Computed values

An As(Si) center (site 2 of 4) in TiNi3Si8 (C2/m) (1-in-24 replacement) was studied in DFT (PBEsol), where its substitution energy equals 0.82 eV.
A Na(Sr) center (next to 8 Ag and 4 Zn) in Sr2Ag3Zn (Fmmm) (1-in-12 replacement) was studied in MACE-MPA-0 (machine-learned potential), where its substitution energy equals 1.05 eV.
Within r2SCAN meta-GGA, an In(Mg) center in MgPtCu4 (F-43m) (1-in-4 replacement) (remark: doubtful) is found to have a substitution energy of 0.65 eV.
Within HSE06+D3(BJ), a Rh(As) center (6-fold site) in As2Se3 (C2/m) (1-in-12 replacement) (remark: doubtful: it includes the strain energy of another functional's geometry) is found to have a substitution energy of -1.56 eV.